Simulation summary

When an O atom (bonded to 3 Ga; 3.00 Å from the defect) at interstitial H (charge +1; as a hydroxyl; nearest metals Ga at 2.4 Å, Ga at 2.4 Å, Ga at 2.8 Å, Ga at 3.0 Å and Ga at 3.1 Å) in amorphous GaZnO_x (Ga/Zn = 5/1) is calculated with r2SCAN (remark: not checked against measurements; a learned potential made the glass; without the cell's charged background, about 0.2 eV higher per unit of positive charge; with the core hole its sign may differ), the initial-state O 1s binding-energy shift (relative to its element's mean in the defect-free film) is -0.10 eV and the initial-state O 1s binding-energy shift (relative to the same atom without the defect) is 0.22 eV.